First-principles data

Crystal & Symmetry & Method & Formation energy [eV/atom] \\
\hline
CsYBiH & P3m1 & r2SCAN+D3(BJ)-ATM & -0.60 \\
monoclinic SrGeV$_{2}$O$_{8}$ & C2/m & DFT (r2SCAN) & -2.58 \\
tetragonal Ag$_{2}$Sc$_{3}$Mg & P4/mmm & DFT-LDA & -0.25 \\
tetragonal YLiTe$_{2}$ & I4$_{1}$/amd & MACE-MPA-0+D3(BJ) (machine-learned potential) & -1.29 \\